Q: What does DFT (PBEsol) give for the (001) facet of ordered Sn0.5Ge0.5O2 (space group No. 14) (4.9 Å film)?
A: The mean distance to the nearest neighbour is 1.850 Å, the distance between the film's outermost nuclei is 4.345 Å and the shortest distance between two atoms is 1.775 Å.

Task: estimate the DFT (PBE) result for CsSnI3 (space group Pnma).
Answer: theoretical band gap 2.08 eV

Task: estimate the r2SCAN meta-GGA result for Ti2HfCN2 (space group No. 164).
Answer: lattice constant a 3.115 Å and lattice constant c 7.517 Å

Task: estimate the DFT (PBE) result for a substitutional I impurity at the S site (site 1 of 3) in HfZrS3Se (space group No. 156) (1 in 12) (remark: doubtful).
Answer: net spin moment of the cell 0.000 μB and largest spin moment on one atom 0.000 μB

Task: estimate the rev-vdW-DF2 result for the neutral Cu interstitial in CdI2-type anhydrous magnesium chloride (27-atom cell, Cl-rich).
Answer: defect formation energy 4.05 eV

Q: What does DFT (PBEsol) give for ZrTiO4 (space group C2)?
A: The energy of formation is -3.28 eV per atom.
In the lab, ZrTiO4 (Pbcn) shows a formation enthalpy of -3.4964 eV/atom (298 K).

Task: estimate the DFT-LDA result for a (100)-oriented film of Zr3Si2 (about 11 Å thick).
Answer: density of states within about 0.2 eV of the Fermi level 0.987 states/eV per atom

Task: estimate the DFT (PBEsol) result for Ti2NbMoAl12 (space group No. 47).
Answer: density of states within about 0.4 eV of the Fermi level 0.304 states/eV per atom

Task: estimate the PET-OMat-S (machine-learned potential) result for Ge2Sb2Te5 (space group Cm).
Answer: energy of formation -0.08 eV per atom
In the lab, Ge2Sb2Te5 (layered tetradymite-like, P-3m1) shows a formation enthalpy of -96.16 kJ/mol, or -0.1107 eV/atom (298 K, silver-saturated, extrapolated from 455-505 K, EMF of galvanic cells).

Task: estimate the PBE+D3(BJ) result for the (11-20) facet of Ga2Al3As4Sb (space group No. 160) (4.1 Å film).
Answer: electron affinity 3.57 eV

Q: What does DFT (PBE) give for the (0001) facet of Li2AgP (space group No. 194) (15.3 Å film)?
A: The work function is 2.11 eV.

Q: What does PET-OMat-S (machine-learned potential) give for the (100) facet of Ni2GaAs (space group No. 31) (5.2 Å film)?
A: The surface energy is 1.22 J/m².

Q: What does PET-OMat-S (machine-learned potential) give for a two-dimensional structure of Sn2Pt2S4TeSe3?
A: The energy of mixing from SnPtS2Se2 and SnPtS2Te2 as such sheets is 3.695 meV/atom.

Task: estimate the AM05 result for the (100) facet of murashkoite (iron(III) phosphide) (10.2 Å film) (remark: not the ground state; doubtful: it includes the strain energy of another functional's geometry).
Answer: surface energy 3.04 J/m²

Task: estimate the PW91 result for a substitutional Ga impurity at the Si site in TaIrSi (space group No. 62) (25% Ga).
Answer: density of states within about 0.4 eV of the Fermi level 0.411 states/eV per atom

Q: What does r2SCAN+rVV10 give for the (100) facet of ordered PdSn0.5Ge0.5 (space group No. 31) (5.4 Å film)?
A: The theoretical band gap is 0.00 eV.

Task: estimate the DFT (PBE) result for tantalum monoarsenide (space group No. 109).
Answer: volume 17.6 Å³ per atom

Q: What does HSE06@PBE give for CsMgF3 (space group Pm-3m)?
A: The theoretical band gap is 9.15 eV.

Q: What does MEAM (force field) give for the (110) surface of Pd (space group Fm-3m) (9.7 Å film)?
A: The surface energy is 1.73 J/m².
Measurements on Pd (fcc, Fm-3m) find a mean surface energy of 2.1 J/m².

Task: estimate the HSE06@PBE result for the (100) facet of tetragonal zirconium oxide (5.4 Å film).
Answer: theoretical smallest direct gap 4.411 eV
In experiments on ZrO2 (tetragonal, P42/nmc), the smallest direct gap is 5.87 eV (film, nanostructure, 5 nm layers in Al2O3 nanolaminate, Al2O3 absorption subtracted, optical transmission and reflection).

Task: estimate the DFT (PBEsol) result for CsTiI3 (space group No. 221).
Answer: density 5.031 g/cm³, mean distance to the nearest neighbour 3.087 Å, lattice constant a 5.701 Å and mean distance from I to its 2 nearest neighbours 2.851 Å

Q: What does DFT-LDA give for a neutral C vacancy (site 1 of 5) in SnSi4C5 (space group Cm) (30-atom cell, from the pure elements) (remark: doubtful: it includes the strain energy of another functional's geometry)?
A: The defect formation energy is 4.70 eV.

Task: estimate the DFT (PBEsol) result for Mg3Sn (space group No. 194) (remark: without LO-TO splitting).
Answer: top optical phonon 250 cm⁻¹

Q: What does DFT (PBEsol) give for the (11-20) facet of Mo2Co2NiSi4 (space group No. 156) (5.6 Å film)?
A: The surface energy is 2.08 J/m².

Task: estimate the DFT (PBEsol) result for the (100) facet of NiZnAl4 (space group No. 97) (9.1 Å film).
Answer: density of states within about 0.2 eV of the Fermi level 0.419 states/eV per atom

Q: What does optB88-vdW give for a two-dimensional structure of NbSnS4 (space group No. 12) (1 layer) (remark: doubtful: it includes the strain energy of another functional's geometry)?
A: The energy of formation is -0.68 eV per atom.

Task: estimate the DFT-LDA result for SnBiSbTe4 (space group No. 160).
Answer: volume 32.0 Å³ per atom

Q: What does DFT (PBE) give for the (110) facet of B2 PtAl (15.3 Å film)?
A: The density of states within about 0.2 eV of the Fermi level is 0.376 states/eV per atom.

Task: estimate the DFT (PBE) result for the (111) facet of Ag3Pd (space group No. 221) (11.8 Å film).
Answer: surface energy 0.82 J/m²

Q: What does DFT (PBEsol) give for ZrHfGe2Si2 (space group No. 5)?
A: The density of states within about 0.4 eV of the Fermi level is 0.328 states/eV per atom.

Q: What does DFT (PBEsol) give for CuAgAl2Se4 (space group No. 82)?
A: The mean electron mass is 0.11 electron masses.

Q: What does PET-MAD-S 1.6 (machine-learned potential) give for the (010) surface of W3Mo2 (space group Fmmm) (4.5 Å film)?
A: The surface energy is 3.20 J/m².